A Cd-on-Ag substitution (Cd(Ag)) in AgCu₂ (P-3m1) (sublattice concentration 1/9) was studied in SG4 (remark: doubtful: it includes the strain energy of another functional's geometry), where its substitutional energy equals -0.03 eV.
Within TM, Zr substituting for Zn in Cu2ZnGeTe4 (I-4) (1 in 4) (remark: doubtful) is found to have a cell spin magnetic moment of 0.372 μB and a highest spin moment of any atom of 0.191 μB.